Fe3GaAl2(013) surface in No. 47 / DFT-r2SCAN / surface energy 1.83 J/m²
YZrCo7 in R-3m, (10-17) surface / DFT-r2SCAN / surface energy 2.24 J/m²
YZr4N5(10-17) surface in No. 166 / DFT-r2SCAN / surface energy 1.78 J/m²
TaGe(100) surface in No. 198 / DFT-PBEsol / surface energy 2.14 J/m²
Li3CuAg4(116) surface in No. 139 / DFT-r2SCAN / surface energy 0.85 J/m²
spinel CdIn2S4(311) surface / DFT-r2SCAN (remark: may be polar) / surface energy 0.62 J/m²
RbBO2(0001) surface in No. 167 / DFT-r2SCAN / surface energy 0.28 J/m²
FeGa35N36(10-11) surface in No. 156 / DFT-r2SCAN / surface energy 2.72 J/m²
La3Ni4P4(001) surface in No. 71, spin-restricted / DFT-r2SCAN / surface energy 1.18 J/m²
Sc4AgZn3 in R-3m, (10-14) surface / DFT-r2SCAN / surface energy 1.60 J/m²
YSc2Mg2(021) surface in No. 63 / DFT-r2SCAN / surface energy 1.11 J/m²
Li2HgSnTe4 in I-42m, (211) surface / r²SCAN+rVV10 / surface energy 0.41 J/m²